Calculated properties

formula  symmetry  system  theory  result  experimental value
orthorhombic ScZr2N3  Immm, No. 71  -  r2SCAN meta-GGA  modulus of rigidity (G) 173 GPa; modulus of elasticity in tension 421 GPa  -
orthorhombic MgAlCrS4  Imma, No. 74  -  r2SCAN+rVV10  B_0 90 GPa  -
γ-Sn3N4  -  temperature: 300, mass of: Sn, mass: 28.1  Boltzmann equation in the hybrid HSE06, with Sn's mass set to 28.1  average lattice thermal conductivity at 300 K from the Boltzmann transport equation (HSE06, mass of one element changed) 68.88 W/m-K; largest eigenvalue of the κ_l tensor at 300 K (Peierls–Boltzmann equation, HSE06, mass of one species rescaled) 68.88 W/m-K; HSE06 Boltzmann-transport lattice thermal conductivity κ_l along the poorest-conducting direction at 300 K after mass substitution on one element 68.88 W/m-K; κ_L,max/κ_L,min at 300 K (HSE06 phonon BTE, mass of one element altered) 1.00; average κ_L without isotope scattering at 300 K (HSE06 BTE, one element's mass modified) 71.16 W/m-K; phonon ⟨Γ/ω⟩ at 300 K (HSE06, BTE, modified mass for one element) 0.41 %  -
FeSi-type OsSi  P213  -  r2SCAN meta-GGA  ρ_calc 13.46 g cm⁻³; signed distance to the hull of all other phases (positive above) -2 meV/atom; cohesive energy 6.77 eV/atom  density 13.704 g/cm³ (X-ray)
NaNb3O6  Immm  -  HSE06 hybrid DFT  calculated bandgap energy 0.29 eV  -
Ti3Os2Zn  P-3m1  -  r2SCAN meta-GGA  ρ_calc 11.03 g cm⁻³; signed distance to the hull of all other phases (positive above) 18 meV/atom; cohesive energy 5.90 eV/atom; density of states at the Fermi level 0.41 per eV per atom  -
triclinic MgMo3S4  P-1, No. 2  -  r2SCAN meta-GGA  high-frequency dielectric constant ε_∞ (r2SCAN) 11.49  -
monoclinic Ag2MgGeO4  Pc, No. 7  -  r2SCAN+rVV10  mean atomic volume 13.6 Å3/atom  -